Computed values

Sr3Sb2O8 (space group R-3m), biaxial ε∥ = +1%, (0001) plane | PBEsol | strain energy: 0.878 meV/atom | mean biaxial stress (tension positive): 1.093 GPa
strontium hexafluorozirconate (space group Fm-3m), at the lattice parameters of SrTiF6 | r²SCAN | calculated Eg (direct): 8.076 eV
Ni7Pd2 intermetallic (space group P-31m) | PET-OMat-S (machine-learned potential) | formation energy: 0.05 eV atom⁻¹
CsCl-type NpAs (space group Pm-3m) | mBEEF | total magnetic moment per atom: 2.00 μB per atom
HfTiSe2Te2 (space group P3m1), under an applied pressure of 1.5 GPa | rev-vdW-DF2 | electronic DOS in a window of about ±0.2 eV centered on the Fermi energy: 0.359 states/eV per atom
Cd6SnSiNF (space group F-43m) | HSE06 | calculated E_gap: 0.00 eV
AlW7 intermetallic (space group P4/mmm) | GFN1-xTB (tight binding) | incompressibility: 255 GPa
CAtN (space group R3m), on the lattice of CIN | r2SCAN+D3(BJ) (remark: doubtful) | CBM effective mass: 0.89 m_0
Pt3SSe5 (space group P31m) | vdW-DF2 | formation energy: -0.36 eV atom⁻¹
Ga4SnSb2Te (space group Cm) | r²SCAN | electronic DOS in a window of about ±0.4 eV centered on the Fermi energy: 0.086 states/eV per atom | total energy with respect to the I-42m-ordered phase: 29.66 meV/atom
CeRhNiSnSb (space group P4/nmm) | PET-OMat-S (machine-learned potential) | cell volume per atom: 20.4 Å³ per atom
ordered Mg0.75Zn0.25O (space group Pmmm), biaxial ε∥ = -1%, (100) plane | rSCAN | cell volume per atom: 9.2 Å³ per atom